Calculated properties

crystal; space group; case; theory; remark; result
aluminum (Al); Fm-3m; Hf diffusion via vacancies, on the Al sublattice, in a pair with one Al vacancy; RPBE on r2SCAN geometries; the same calculation in r2SCAN missed its lab check on differences between solutes; "activation energy of diffusion with equilibrium vacancies 1.78 eV; activation energy of diffusion at a fixed vacancy concentration 1.23 eV"
titanium disilicide (TiSi2); Cmcm; Cr diffusion via vacancies, substituting for Ti, with an Ti vacancy partner, cell setting a < c < b, rich conditions bounded by the elemental phases or by spontaneous vacancy formation, other compounds neglected; DFT (r2SCAN); "this method missed its lab check; an upper bound; diffusion in real samples may be far faster"; "Ti-rich activation energy for diffusion via equilibrium vacancies 7.46 eV; Si-rich activation energy for diffusion via equilibrium vacancies 6.05 eV"
PtAl2; Fm-3m; Si migration by the vacancy mechanism, on Al's site, paired with a vacancy of Al, rich limits set by the pure elements or spontaneous vacancies, ignoring other compounds; PBEsol on r2SCAN geometries; "the same calculation in r2SCAN missed its lab check; diffusion in real samples may be far faster"; "Pt-rich activation energy for diffusion via equilibrium vacancies 2.52 eV; Al-rich activation energy for diffusion via equilibrium vacancies 3.82 eV"
niobium carbide (NbC); Fm-3m; Si diffusion via vacancies, Nb-substitutional, in a pair with V_Nb, rich limits at Δμi = 0 or zero vacancy formation energy, whichever is reached first, without other compounds; optB86b-vdW on r2SCAN geometries; "the same calculation in r2SCAN missed its lab check; diffusion in real samples may be far faster"; "Nb-rich activation energy for diffusion via equilibrium vacancies 7.44 eV; C-rich activation energy for diffusion via equilibrium vacancies 7.31 eV"
ScAl; Pm-3m; Fe diffusion via vacancies, Sc-substitutional, in a pair with V_Sc, rich limits at Δμi = 0 or zero vacancy formation energy, whichever is reached first, without other compounds; RPBE on r2SCAN geometries; "the same calculation in r2SCAN missed its lab check; may not be converged with the cell's size; diffusion in real samples may be far faster"; "Sc-rich activation energy for diffusion via equilibrium vacancies 2.11 eV; Al-rich activation energy for diffusion via equilibrium vacancies 1.24 eV"